Computed values

freestanding ZrO2 membrane with (001) faces and 3 cation layers, derived from the polar oIII polymorph (Pca2_1), uncapped clean surfaces, c-axis polar, sides named for the polarization inherited from the bulk on cutting by r²SCAN+rVV10 (remark: not checked against measurements; the film left that phase as it relaxed, and what it became depends on the search; the k-mesh can miss a band edge) => ionisation energy of the positively polarised face 7.45 eV, E_vac − E_VBM at the negative polar surface 7.46 eV, electron affinity of the positive polar surface 3.21 eV, electron affinity (negative polarization face) 3.22 eV, calculated energy gap (counting any surface states) 4.24 eV
isolated slab with 4 metal-atom layers built from bulk P42/nmc Hf0.5Zr0.5O2 in the (110) orientation, indices based on a 3.6 × 3.6 × 5.2 Å unit cell, alternating Hf/Zr layers, 2 substitution(s) of 2 F for one O per 26 Å² on each side by one-shot HSE06 on r²SCAN+rVV10 orbitals and geometries (remark: not checked against measurements; the film left that phase as it relaxed, and what it became depends on the search; the k-mesh can miss a band edge) => two-surface average ionization energy (IE) 8.51 eV, mean electron affinity of the two faces 2.82 eV, calculated energy gap (counting any surface states) 5.68 eV